Simulation summary

[vdW-DF2] Nb₂Se, tungsten substitutional on niobium (13-fold site) in a sheet, site fraction 1/16 (remark: doubtful): work function Φ = 4.41 eV
[vdW-DF-C09] SrSc₂O₄ (strontium scandate) (No. 63), lanthanum substitutional on strontium, site fraction 1/6: calculated largest energy gap near the Fermi level = 2.634 eV, calculated gap between the highest occupied and lowest unoccupied levels = 0.000 eV
[r2SCAN+D3(BJ)] Sr₅O₄ (No. 87), tungsten substitutional on strontium (5-fold site), site fraction 1/20: M_tot per cell = 3.926 μ_B
[DFT-PBEsol] Ca₂Ta₂O₇ (calcium pyrotantalate) (No. 227), iron substitutional on calcium, site fraction 1/8: M_tot per cell = 4.001 μ_B, highest spin moment of any atom = 3.452 μ_B
[vdW-DF2] In₂TaTi₃C₂ (No. 156), zirconium substitutional on tantalum, site fraction 1/4: DOS within ~0.4 eV of E_F = 0.407 states/eV per atom
[vdW-DF3-opt1] VBi₂SbO₈ (No. 82) (remark: doubtful): average electron effective mass = 2.99 m_e
[DFT-r2SCAN] Co₄MoNb(101̄0) (No. 164), 8.1 Å thick (remark: doubtful): work function Φ = 4.27 eV
[MS2] PtK₂H₄(100) (No. 136), 8.3 Å thick: calculated smallest direct gap = 3.061 eV
[DFT-PBEsol] Co2SiGe3 (Pn-3m): DOS within ~0.4 eV of E_F = 0.469 states/eV per atom, highest Γ-point phonon frequency of the simulation cell = 286.6 cm-1, ΔH_mix relative to CoSi₂ (Fm3̄m) and CoGe₂ (Fm3̄m) = 33.50 meV atom⁻¹
[DFT-HSE06] NiCoScGe₂(100) (No. 119), 3.8 Å thick (remark: doubtful): highest spin moment of any atom = 1.836 μ_B
[DFT-PBEsol] Ga₂CuPt₄La(112̄0) (No. 166), 6.4 Å thick: calculated bandgap energy = 0.00 eV
[optPBE-vdW] Pt₄SSe₄Te₃ (No. 1), bismuth substitutional on selenium (site 4 of 4), site fraction 1/8 (remark: doubtful: the average over energy may be far from the value at the Fermi level itself, and can even change the other way): DOS within ~0.4 eV of E_F = 0.356 states/eV per atom
[DFT-r2SCAN] ScMg₄Se₅ (No. 139), cadmium substitutional on magnesium (site 2 of 2), site fraction 1/20: cell parameter a = 3.869 Å, c-axis lattice parameter = 27.73 Å, mean distance between the dopant and its 6 nearest neighbours = 2.842 Å, per-atom volume change ΔV/V_0 = 0.942 %
[DFT-r2SCAN] NiIr₃Si₂ (No. 115), arsenic substitutional on silicon, site fraction 1/8: DOS within ~0.4 eV of E_F = 0.537 states/eV per atom
[DFT-PBEsol] ScInAl2N4 (C2/m), Cd substituting for Al, 1 in 8: calculated largest energy gap near the Fermi level = 1.813 eV, calculated gap between the highest occupied and lowest unoccupied levels = 0.000 eV
[DFT-r2SCAN] AlAg₂ (No. 129): mean atomic volume = 16.8 Å³/atom
[DFT-r2SCAN] Ti3VO8 (P2/m), Cl substituting for O (site 4 of 4), 1 in 32: M_tot per cell = 5 μ_B, highest spin moment of any atom = 1.118 μ_B
[DFT-r2SCAN] TiTaCN (R3m): cell parameter a = 3.085 Å, c-axis lattice parameter = 15.21 Å
[DFT-r2SCAN] Pb₄MgS₅ (No. 12), antimony substitutional on lead (site 1 of 2), site fraction 1/12: ΔE_sub = 1.79 eV
[DFT-PBEsol] Hg₄MgSTe₄(100) (No. 119), 6.8 Å thick: electron affinity χ = 4.36 eV
[DFT-HSE06] Au7AgIn2Sn2 (C2/m), Sb substituting for Sn, 1 in 4 (remark: doubtful): ΔE_sub = 0.00 eV
[optB88-vdW] ZnZr₄Hf(110) (No. 123), 4.4 Å thick: DOS within ~0.2 eV of E_F = 1.338 states/eV per atom
[DFT-HSE06] MoTa₅(010) (No. 65), 20.8 Å thick: work function Φ = 4.98 eV
[DFT (LDA)] U₂N₂Te (No. 139), oxygen substitutional on nitrogen, site fraction 1/10 (remark: doubtful: it includes the strain energy of another functional's geometry): ΔE_sub = -2.28 eV
[DFT-PBEsol] Fe5WSi4 (P4/mmm), (110) surface, 5.8 Å film: E_surf = 2.59 J/m2
[DFT-r2SCAN] Co₂RhMgC (No. 47), aluminum substitutional on magnesium, site fraction 1/6: cell parameter a = 3.796 Å, b = 3.798 Å, c-axis lattice parameter = 4.018 Å, mean distance between the dopant and its 12 nearest neighbours = 2.672 Å, per-atom volume change ΔV/V_0 = -0.472 %
[r2SCAN+rVV10] CoRaO₆At (No. 149): mean atomic volume = 15.5 Å³/atom
[DFT-HSE06] RuK₂Br₆ (No. 12): highest spin moment of any atom = 1.610 μ_B
[PBEsol+DMFT] CrNbS₅ (No. 11): long-time d-shell moment in the paramagnet (maximum over sites) = 2.885 μ_B, largest equal-time local magnetic moment of any d shell = 3.166 μ_B
[DFT-HSE06] HfSiO₄ (hafnium silicate) (No. 141): calculated bandgap energy = 7.24 eV; vs experiment: HfSiO4 (amorphous): band gap 6.0 eV
[DFT-PBEsol] Ag₂AuMg₃, (101)-oriented film, around 9 Å thick, {310} surface in the parent cubic setting, substitutional Cu on the outermost Ag sites: average nearest-neighbor distance ⟨d_NN⟩ = 2.724 Å, thickness t measured between outermost atomic centres = 8.029 Å, minimum distance d_min from a substitution site to any atom in the rest of the slab = 2.570 Å
[DFT-HSE06] YAgSSe (R-3m), (0001) surface, 10.9 Å film: calculated smallest direct gap = 2.522 eV